First-principles data

According to HSE, the (001) surface of Mg2IrZn2 (C2/c) (6.6 Å film) has a theoretical energy band gap of 0.00 eV.
At the r²SCAN level, the SrFe2P2 (1 0 1) surface (I4/mmm, tetragonal) (10.7 Å film) (remark: doubtful) shows a theoretical energy band gap of 0.00 eV. Measurements on bulk SrFe2P2 (I4/mmm) find a band gap of 0 eV (a metal, no gap).